First-principles data

crystal  symmetry  system  theory  chemical isomer shift of tin relative to SnO2 or CaSnO3 [mm/s]  quadrupole splitting ΔE_Q of Sn [mm/s]  EFG tensor eigenvalue V_zz for Sn [×10²¹ V/m²]  quadrupole asymmetry parameter for tin
AgCrSnSe3  Cmcm  tin-119 Mössbauer spectra  r2SCAN  2.75  1.23  -14.7  0.27
Y2SnN  P6_3/mmc  tin-119 Mössbauer spectra  r2SCAN  2.19  2.95  -35.5  0.00
Sc3Zn2Sn  Cmmm  tin-119 Mössbauer spectra  r2SCAN  1.86  -0.56  5.90  0.97
Ti4CuSnC2  P-6m2  tin-119 Mössbauer spectra  r2SCAN  2.03  2.40  -28.9  0.00
NiSnS  P213  119Sn Mössbauer spectrum  r2SCAN  2.36  -1.58  19.0  0.00
Ag2CdSnBr6  R3  tin-119 Mössbauer spectra  r2SCAN+rVV10  4.21  -0.09  1.11  0.00
Sc2TiSnN  P4/mmm  119Sn Mössbauer spectrum  r2SCAN  1.59  0.21  -2.49  0.00
Na2SnSe3  C2/m  119Sn Mössbauer spectrum  r2SCAN+rVV10  1.34  0.06  -0.74  0.12
BaZnIn2Sn  I4mm  tin-119 Mössbauer spectra  r2SCAN  2.01  0.17  -2.01  0.00
VCuSn4  P4/mcc  tin-119 Mössbauer spectra  r2SCAN  2.32  1.36  -15.9  0.45
LaAgSnSe3  Cmcm  119Sn Mössbauer spectrum  r2SCAN+rVV10  3.93  0.38  -4.18  0.79
Cs2SnS14  P2_1/c  tin-119 Mössbauer spectra  r2SCAN+rVV10  1.61  0.13  1.39  0.98